DFT results

CoCuNaO4 in P2/m / r²SCAN+U / average imaginary part of the interband relative permittivity (800–2500 nm): 5.3
Au7P10I in P-31m / DFT (r2SCAN) / B0: 92 GPa
CuInS2 in Pna21 / r²SCAN shifted to the HSE06 gap / static refractive index n(0): 2.71 / optical dielectric constant: 7.33 / refractive index n (λ = 589 nm): 2.80 / long-wavelength Δn: 0.061 / refractive-index anisotropy at 589 nm: 0.099 / photon energy at which the direct absorption coefficient reaches 1 μm⁻¹: 1.24 eV; vs expt.: CuInS2 (I-42d): electronic permittivity = 6.3 (298 K, from refractive index squared), size of the birefringence = 0.0082 (ne < no); CuInS2 (chalcopyrite, I-42d): refractive index = 2.6
Hg(ClO4)2·6H2O in P-3m1 / r²SCAN+rVV10 / formation energy relative to the convex hull: 79 meV/atom / cohesive energy (E_coh): 3.15 eV atom⁻¹ / density ρ: 3.03 g/cm^3 / SOC-corrected formation energy: -0.687 eV atom⁻¹
La6PdCu in I4/mmm / DFT (r2SCAN) / 5d-projected electron count per La site in the occupied bands: 2.3 / mean energy of the filled lanthanum 5d states measured from the Fermi level: -1.19 eV / 4f-projected electron count per La site in the occupied bands: 0.1 / mean energy of the filled lanthanum 4f states measured from the Fermi level: -1.01 eV / 4d-projected electron count per Pd site in the occupied bands: 9.2 / mean energy of the filled palladium 4d states measured from the Fermi level: -3.22 eV
U2AgNa3Se6 in C2/m / r²SCAN+rVV10 / spin polarization of the current: 100 %
C14H16N2O5S in P-1 / r²SCAN+rVV10 / Vzz at the S nucleus: -21.7 ×10²¹ V/m² / asymmetry parameter of the electric field gradient at S: 0.87 / abs(CQ) for S: 36.5 MHz / frequency of the uppermost S NQR line: 20.4 MHz
ZnGa6Al in C2/m / DFT (r2SCAN) / abs(CQ) for Al: 6.60 MHz / frequency of the uppermost Al NQR line: 1.88 MHz
ZnIn2Te3S in P1 / r²SCAN+rVV10 shifted to the HSE06 gap / static refractive index n(0): 2.83 / optical dielectric constant: 7.99 / refractive index n (λ = 589 nm): 3.33 / long-wavelength Δn: 0.138 / refractive-index anisotropy at 589 nm: 0.261 / photon energy at which the direct absorption coefficient reaches 1 μm⁻¹: 1.77 eV
Sr2Pd3AlSn4 in P-4m2 / DFT (r2SCAN) / real part of the dielectric function at 633 nm: -3.8 / ε″(633 nm): 12
CuMn2Ti3 in P4/mmm / DFT (r2SCAN) / spontaneous magnetization: 0.25 T / spin polarisation P(EF): -32 %
AuPt3Sr2Sb4 in P-4m2 / DFT (r2SCAN) / 5d-projected electron count per Pt site in the occupied bands: 9.2 / mean energy of the filled platinum 5d states measured from the Fermi level: -3.51 eV / 5d-projected electron count per Au site in the occupied bands: 9.7 / mean energy of the filled gold 5d states measured from the Fermi level: -5.00 eV / 5s-projected electron count per Sb site in the occupied bands: 1.7 / mean energy of the filled antimony 5s states measured from the Fermi level: -9.82 eV
MgCdS2 in C2/m / DFT (r2SCAN) / electron effective mass m*: 0.36 m_e
RhRe4Ti5 in P4/mmm / DFT (r2SCAN) / average atomic basin volume of titanium from Bader analysis: 9.1 Å³ / average atomic basin volume of rhenium from Bader analysis: 20.9 Å³ / average atomic basin volume of rhodium from Bader analysis: 20.1 Å³
Pd2Ir3La2B4 in Fmmm / DFT (r2SCAN) / absorptive part of the interband relative permittivity at 3 eV: 11 / absorptive part of the interband relative permittivity at 5 eV: 9.6
Sn3RhLa3 in C2/m / DFT (r2SCAN) / B0: 68 GPa